Calculated properties

The etch step (*Si)GeCl3 + HF(g) → *SiH + GeCl3F(g) (HF breaking the last Ge-Si back bond) on Si(111) with one H bonded to every outermost Si atom (periodic surface cell, 1.15 nm² in area) was studied in transition-state theory on ωB97M-V//r²SCAN+rVV10 (remark: r2SCAN+rVV10 missed its lab check on barriers), where its log10 of the reaction rate per free site (s⁻¹) from the gas at 1 Torr and 25 °C equals -35.8, its log10 of the reaction rate per free site (s⁻¹) from the gas at 1 Torr and 250 °C equals -19.2, its log10 of the reaction rate per free site (s⁻¹) from the gas at 1 Torr and 600 °C equals -10.3, its common logarithm of the elementary-step rate constant in s⁻¹ at 25 °C, referenced to the adsorbed state equals -30.2 and its common logarithm of the elementary-step rate constant in s⁻¹ at 250 °C, referenced to the adsorbed state equals -12.3. Within harmonic transition-state theory on r²SCAN+rVV10//rev-vdW-DF2, the H-transfer step from adsorbed CH<sub>3</sub>N(CH)CH<sub>2</sub> to the Ir(111) surface, CH<sub>3</sub>N(CH)CH<sub>2</sub>* → CH<sub>3</sub>N(CH)CH* + H* (remark: the same calculation in rev-vdW-DF2 missed its lab check on barriers) is found to have a log10(k<sub>f</sub>/s⁻¹) at 200 °C of 9.3, a log10(k<sub>f</sub>/s⁻¹) at 300 °C of 10.1, a log10(k<sub>f</sub>/s⁻¹) at 400 °C of 10.7 and a base-10 logarithm of the per-site reverse rate constant in s⁻¹ at 300 °C and unit coverages of 6.7. Within r²SCAN+rVV10, a single Al atom adsorbed on Ru(0001) with a monolayer of H in the fcc hollow sites is found to have a nearest-neighbor H distance at the lowest-energy site of 1.96 Å, a height h at the preferred adsorption site, above the top atom of the clean surface of 1.06 Å, a Bader partial charge at the energetically preferred site of 1.29 e and an unsigned Hirshfeld spin moment of the adatom in its ground-state adsorption site of 0.47 Bohr magnetons. Within harmonic transition-state theory on rev-vdW-DF2, AlBrCl3(ads) → AlCl3(ads) + Br(ads) on Al-terminated γ-TiAl(110) (remark: this method missed its lab check on barriers) is found to have a log10(k<sub>f</sub>/s⁻¹) at 200 °C of 3.5, a log10(k<sub>f</sub>/s⁻¹) at 300 °C of 5.1, a log10(k<sub>f</sub>/s⁻¹) at 400 °C of 6.2 and a base-10 logarithm of the per-site reverse rate constant in s⁻¹ at 300 °C and unit coverages of 1.6. A free-standing 0.74 nm diameter [110] nanowire of Pt (space group Fm-3m) (8 atoms per repeat, 300 K, current along the wire, by projection on atomic spheres) was studied in DFT (PBEsol) (remark: functionals differ widely on its moments; another spin state competes), where its relative contribution of under-coordinated atoms to the ballistic conductance equals 84.0 %. one In atom on free-standing monolayer 1T-SnS2 with one S vacancy in the upper face was studied in RPBE on r²SCAN+rVV10 geometries (remark: the same calculation in r2SCAN+rVV10 missed its lab check), where its −ΔE<sub>ads</sub> at the most stable site, relative to the free atom equals 1.96 eV, its transition-state energy relative to the isolated atom, for passage through the sheet equals 0.23 eV, its energy at the most stable site relative to an adatom on the pristine sheet equals -0.17 eV and its transition-state energy of through-layer migration, adatom on the pristine layer as reference equals 2.03 eV. The Au interstitial in monoclinic HfO<sub>2</sub> (M<sub>tot</sub> = 0 μ_B at q = +3, M<sub>tot</sub> = 1 μ_B at q = +2) was studied in DFT (r2SCAN) (remark: one charge is never the lowest (negative U); such energies were too low in their lab check), where its vertical transition energy for radiative electron capture, initial charge state +3 equals 1.84 eV and its vertical defect-to-conduction-band transition energy, initial charge +2 equals 4.29 eV. Ti-doped m-Hf<sub>0.5</sub>Zr<sub>0.5</sub>O<sub>2</sub> (P21/c), 6.25 cat% Ti (fully relaxed, single Hf<sub>15</sub>Zr<sub>15</sub>Ti<sub>2</sub>O<sub>64</sub> SQS) was studied in DFT (LDA) (remark: not checked against measurements), where its energy above the polar orthorhombic phase (Pca2_1) equals -48.1 meV per formula unit. Within DFT (r2SCAN), interstitial O in sapphire (Al<sub>2</sub>O<sub>3</sub>) (charge 0, atom: O with 1 O at 1.47 Å and 2 Al at 1.84 to 1.92 Å, part of the defect) is found to have a ground-state q<sub>Bader</sub>(O) of -0.89 e and a defect-induced change in the Bader charge on oxygen of 0.78 e. the reaction CH3C(CH2)(CH3)NH2* → CH3C(CH2)CH3* + NH2* on N/Ti-terminated TiN(100) was studied in optB88-vdW//rev-vdW-DF2 (remark: not checked against measurements), where its energy change of the surface reaction, each species adsorbed on its own equals 0.06 eV. An O atom (neighbours In at 2.11 Å (which has 5 O), In at 2.25 Å (6 O), In at 2.25 Å (5 O), In at 2.30 Å (5 O)) in amorphous 10:1:1 indium-gallium-zinc oxide (quenched sample no. 4, free of defects, convolved with a 1 eV broadening function, energies calibrated on the observed peak of ZnO) was studied in r²SCAN with a full core hole (remark: such values missed their lab check; a learned potential made the glass), where its X-ray absorption onset E<sub>onset</sub> at the O K edge (0.25 Mb criterion) equals 531.34 eV, its O K-edge XAS intensity-weighted average energy (IWAE, 528–548 eV) equals 538.02 eV, its energy of the 1st of 3 peaks in the oxygen K-edge X-ray absorption spectrum equals 533.0 eV, its energy of the 2nd of 3 maxima in the oxygen K-edge X-ray absorption spectrum equals 537.9 eV and its O K-edge absorption peak energy (3rd of 3 peaks) equals 540.2 eV. Within B2GP-PLYP-D3(BJ)//ωB97X-D3(BJ), the gas-phase ion-pair formation e⁻ + WO2Et2 → WO2Et⁻ (rearranged) + C2H5⁺ + e⁻ (remark: not checked against measurements) is found to have a thermochemical threshold E<sub>th</sub>(0 K) of 8.36 eV.